crystal & space group & system & method & result \\
\hline
SrBiO$_{2}$I & Cmcm & +1% biaxial strain in the (010) plane, other dimensions held & PBE0@PBE & calculated E$_{g}$^dir 4.923 eV \\
MgCu2TiO4 & C2/m & +2% biaxial strain in the (100) plane & PBE & average volume per atom 12 Å³ per atom \\